DFT results

* (110)-oriented Al2Ru surface in Fm-3m, No. 225, 6.1 Å film: LDA γ_surf 1.71 J/m^2
* α-cristobalite SiO2 in P41212, (001) surface, 8.6 Å film: PBE (remark: doubtful: it includes the strain energy of another functional's geometry) γ_surf 2.03 J/m^2; vs measured: SiO2 (amorphous, fused silica): mean surface energy = 0.3 J/m² (approximate, solid-vapour)
* (111)-oriented bcc molybdenum surface, 4.6 Å film: PBE γ_surf 2.97 J/m^2; vs measured: Mo (Im-3m): mean surface energy = 1.96 J/m² (solid at melting point)
* NbRu2Al in Fm-3m, (110) surface, 8.7 Å film: PBEsol (remark: doubtful: it includes the strain energy of another functional's geometry) γ_surf 2.82 J/m^2